First-principles data

Al on Si's site next to S on Si's site in diamond cubic Si in Fd-3m (charge 0, spin 1/2, about Cs symmetry, nucleus: Si with 1 S at 2.30 Å and 3 Si at 2.34 to 2.38 Å, 4.16 Å from the atom with the most spin, mean of 2 alike) was studied in DD-PBE0 on HSE06 geometries (remark: the isotropic part lacks core polarization), where its A$_{iso}$(²⁹Si) equals -4.21 MHz and its anisotropic ²⁹Si hyperfine constant b (A∥ = a + 2b) equals -4.30 MHz.